We ran scalar-relativistic r2SCAN on a pair of neutral Ar and Mo atoms in vacuum (lowest-energy spin-unrestricted solution found) and found that its twice the total spin projection (2S_z) at 3.25 Å is 6 and its twice the total spin projection (2S_z) at 3.5 Å is 6.

We ran ωB97M-V with measured sublimation enthalpies and rev-vdW-DF2's formation energy of the solid on the reaction 3 Rh(CH2CHCH2)3(g) + 4 SiH4(g) → Rh3Si4(s) + 9 CH3CHCH2(g) + 7/2 H2(g) (remark: this method missed its lab check) and found that its heat of reaction at 298 K (ΔH) is -13.12 eV.

We ran LDA on rutile TiO2 with 1 Al for Ti and 1 F for O in 8 formula units (lowest arrangement found, (001) film at -2% biaxial strain, space group Cm, the ideal rutile cell's axes a ≤ b) (remark: the same calculation in r2SCAN+rVV10 missed its lab check; r2SCAN+rVV10 missed a lab check of how strain shifts anatase's soft mode; undoped rutile TiO2 comes out much too soft) and found that its soft-mode frequency along the a axis is 63 cm⁻¹, its frequency of the soft mode polarized along b is 63 cm⁻¹, its ω_soft (E ∥ c) is 126 cm⁻¹, its soft-mode dielectric strength normalised to the sum over all polar phonons (E ∥ a) is 0.16, its soft-mode fraction of the ionic dielectric tensor component ε_ion,bb is 0.16 and its Δε_soft/ε_ion along c is 0.49.

When an O atom (neighbours Ga at 1.98 Å (which has 5 O), Zn at 2.01 Å (4 O), In at 2.11 Å (5 O), In at 2.53 Å (6 O); 2.36 Å from the defect) at interstitial H (charge 0; as H on metal; nearest metals Zn at 1.7 Å, Ga at 2.4 Å, In at 2.7 Å, Zn at 2.8 Å and Ga at 2.9 Å) in amorphous InGaZnO4 (a-InGaZnO4) is calculated with LAK on r2SCAN geometries (remark: a learned potential made the glass; the structure isn't a minimum in HSE06; this form is never the stable one in HSE06), the ¹⁷O Fermi contact term is -73.0 MHz, the smallest-magnitude ¹⁷O A-tensor principal component is -46.0 MHz, the ¹⁷O hyperfine tensor eigenvalue of second-largest magnitude is -46.0 MHz and the largest-magnitude ¹⁷O A-tensor principal component is -126 MHz.

We ran rev-vdW-DF2//r2SCAN+rVV10 on SiCl2 adsorbed on α-cristobalite SiO2(101) with 4.9 single silanols per nm² (coverage 0.61 per nm², reacted: SiOHCl2 (with OH from the surface, on Si)) (remark: the same calculation in r2SCAN+rVV10 missed its lab check; other products may be lower) and found that its reactive chemisorption energy, gas-phase reference (negative = exothermic) is -1.60 eV.

When the etch step (*Si)(*SiH)2SiH + CF2(g) → (*SiH)2SiH-CF2-*Si (CF2 inserting into the Si-Si back bond) on hydrogen-terminated silicon (110) with one Si-H bond per top-layer atom (periodic slab with a lateral area of 1.25 nm²) is calculated with HSE06-D3(BJ)//r2SCAN+rVV10 with a ωB97M-V cluster correction (remark: r2SCAN+rVV10 missed its lab check on barriers), the activation energy from the adsorbed state is 1.76 eV, the TS energy relative to isolated reactants is 1.64 eV, the Ea (reverse) is 2.77 eV and the effective barrier (largest energy rise from an earlier to a later state along the pathway) is 1.76 eV.

We ran r2SCAN on a N interstitial defect (N_i) in OsSi (Pm-3m) and found that its Ω_rel (supercell size: 216 sites) is 10.8 Å³, its nearest defect atom–Si distance is 1.76 angstrom and its Bader net charge of the nitrogen atom forming the defect is -2.01 e.

When SiICH2CHCH2 adsorption on Ni-terminated δ-Ni2Si(100), axes ordered b < a < c is calculated with r2SCAN+rVV10//rev-vdW-DF2 (remark: the same calculation in rev-vdW-DF2 missed its lab check), the formation energy ΔEf with respect to gaseous CH4, SiH4, HI and H2 is -0.19 eV.

We ran DD-PBE0 on N_O in amorphous In-Ga-Zn-O (In:Ga:Zn = 1:1:2) (in place of an O atom that was bonded to Ga at 1.84 and 1.88 Å and Zn at 1.97 Å, Fermi level at the bottom of the conduction band, with 1/2 N2 and 1/2 O2 as references) (remark: a learned potential made the glass; not checked against measurements, and a related check on crystals missed; a single hole may be bound too weakly; one site in one model) and found that its ΔEf (charge 0) is 4.34 eV.

We ran r2SCAN-D4//ωB97X-D3(BJ) on the gas-phase ion-pair formation e⁻ + SnCl3(SMe) → SnCl3⁻ + SMe⁺ + e⁻ (remark: not checked against measurements) and found that its thermodynamic threshold energy at 0 K is 7.68 eV.

When AlCl3* dissociation to AlCl2* + Cl* at the (110) surface of tungsten is calculated with harmonic transition-state theory on optB88-vdW//rev-vdW-DF2 (remark: the same calculation in rev-vdW-DF2 missed its lab check on barriers; a pose with a barely broken bond is lower; it probably has a faster way to split), the log10 of the reverse rate coefficient in s⁻¹ per surface site at 300 °C, for unit coverages of the reacting species is 10.8.

We ran r2SCAN+rVV10 on a free-standing (001) film of 2 cation layers cut from polar orthorhombic (Pca21) ZrO2 (polar axis c, with 1 × (OH⁻ added on the positive face and H⁺ added on the negative face) per 27 Å² cell) (remark: not checked against measurements; it may have no barrier to the lower form; only metastable) and found that its effective coordination number in cation layer 1, counted from the positively polarized surface is 5.3 and its effective coordination number in cation layer 2, counted from the positively polarized surface is 5.6.

When the initially bare bixbyite In2O3(111) surface at an adsorbed HF coverage of 5.1 nm⁻² (lateral cell area of 1.78 nm²) is calculated with rev-vdW-DF2//r2SCAN+rVV10 (remark: a rebuilt layer, which a real surface needn't reach), the vacuum potential energy step change from the unmodified surface, relative to the deep-slab potential is 0.07 eV.

We ran r2SCAN+rVV10//rev-vdW-DF2 on Al(CH3)3(ads) on CoAl(110) with Al/Co termination (remark: the same calculation in rev-vdW-DF2 missed its lab check on binding energies; some starts fell apart, so it may be short-lived; the slab's lower magnetic state isn't used) and found that its G_ads (harmonic), 10 Pa, 200 °C is -0.26 eV, its G_ads (harmonic), 10 Pa, 300 °C is 0.03 eV and its G_ads (harmonic), 10 Pa, 400 °C is 0.32 eV.

We ran RPBE//r2SCAN+rVV10 on the reaction NH3(g) → NH2* + H* (dissociative adsorption; NH2 goes to the Si atom and H to the Ge atom) at the two atoms of one dimer (bare Si and bare Ge) on 2×1-reconstructed Si(001), otherwise H-terminated (2.36 nm² slab cell) (remark: not checked against measurements) and found that its adsorption energy before reaction (negative if bound) is -0.94 eV and its E_rxn (product vs. separated reactants) is -1.41 eV.

When a peroxide defect formed by hole self-trapping (charge state +2) in amorphous In-Ga-Zn-O (In:Ga:Zn = 4:1:1) (residing within a few Å of an O atom with states at the top of the valence band, original first shell: 2 Zn at 1.92 and 1.92 Å, 1 In at 2.04 Å) is calculated with HSE06 (remark: a learned potential made the glass; not checked against measurements, and a related check on crystals missed; one site in one model), the transition level (0/+2) below Ec is 1.27 eV and the transition level (0/+2) above Ev is 1.10 eV.